Calculated properties

- A15 triniobium aluminide (Pm$\bar{3}$n), -1% uniaxial strain along [001]: HSE V/N 17.2 Å3/atom